{"compound": "LiPdCd", "space_group": "No. 156", "method": "r2SCAN", "absorptive part of the interband relative permittivity at 0.5 eV": 26, "absorptive part of the interband relative permittivity at 0.75 eV": 27, "absorptive part of the interband relative permittivity at 1 eV": 14, "absorptive part of the interband relative permittivity at 1.25 eV": 16, "absorptive part of the interband relative permittivity at 1.5 eV": 15, "absorptive part of the interband relative permittivity at 2 eV": 14}